amorphous InGaZnO$_4$ with an unpassivated surface, etch step *In + *OH + HF(g) → *In-F + H2O(g) (HF turning OH into H2O, with its F going to In; once the site has reacted with 1 HF), surface unit cell of 1.16 nm² | r2SCAN+rVV10 (remark: one patch of a glass that a learned potential made) | ZPVE correction to the activation barrier from the adsorbed state -0.05 eV | ZPE correction to the transition-state energy (vs. separated reactants) 0.03 eV | ZPVE correction to the adsorption energy before reaction 0.08 eV | change in zero-point energy from the separated reactants to the separated products 0.00 eV